Calculated properties

2H-WS2 (P63/mmc) / r2SCAN+rVV10 / density 7.58 g/cm³ / energy above competing phases -916 meV/atom / cohesive energy 5.77 eV/atom [experimental value: density 7.5 g/cm³ (tungstenite, hexagonal, 283 K), cohesive energy 5.71 eV per atom (heats of formation)]
CaAlAs (I4/mmm) / DFT-PBEsol / density 3.75 g/cm³ / states at Fermi level 0.41 per eV per atom